Calculated properties

binary-encounter-Bethe (BEB) theory on Hartree-Fock orbitals with an ωB97M-V threshold run on gaseous Mg(OH)(dmap), name: (1-dimethylamino-2-propoxo)(hydroxo)magnesium (remark: not checked against measurements) finished: position of the maximum in the electron ionisation cross-section = 80 eV
binary-encounter-Bethe (BEB) theory on G0W0 levels//ωB97X-D3(BJ) run on gaseous GeCl2(NMe3), name: dichloro(trimethylamine)germanium (remark: not checked against measurements) finished: position of the maximum in the electron ionisation cross-section = 68 eV
binary-encounter-Bethe (BEB) theory on G0W0 levels//ωB97X-D3(BJ) run on gaseous As4, name: tetraarsenic (remark: not checked against measurements) finished: position of the maximum in the electron ionisation cross-section = 50 eV
binary-encounter-Bethe (BEB) theory on G0W0 levels//ωB97X-D3(BJ) run on gaseous Ga(tBu)3, name: tris(tert-butyl)gallium (remark: not checked against measurements) finished: position of the maximum in the electron ionisation cross-section = 72 eV
binary-encounter-Bethe (BEB) theory on G0W0 levels//ωB97X-D3(BJ) run on gaseous BMe2(NCO), name: (isocyanato)dimethylborane (remark: not checked against measurements) finished: position of the maximum in the electron ionisation cross-section = 80 eV
binary-encounter-Bethe (BEB) theory on G0W0 levels//ωB97X-D3(BJ) run on gaseous MgCp(vinyl), name: (cyclopentadienyl)(vinyl)magnesium (remark: not checked against measurements) finished: position of the maximum in the electron ionisation cross-section = 68 eV
binary-encounter-Bethe (BEB) theory on G0W0 levels//ωB97X-D3(BJ) run on gaseous Si(CH2tBu)F3, name: trifluoro(neopentyl)silane (remark: not checked against measurements) finished: position of the maximum in the electron ionisation cross-section = 86 eV
binary-encounter-Bethe (BEB) theory on G0W0 levels//ωB97X-D3(BJ) run on gaseous c-C4H8, name: cyclobutane (remark: not checked against measurements) finished: position of the maximum in the electron ionisation cross-section = 73 eV
binary-encounter-Bethe (BEB) theory on G0W0 levels//ωB97X-D3(BJ) run on gaseous SnMe2(OMe), name: methoxodimethyltin (remark: not checked against measurements) finished: position of the maximum in the electron ionisation cross-section = 70 eV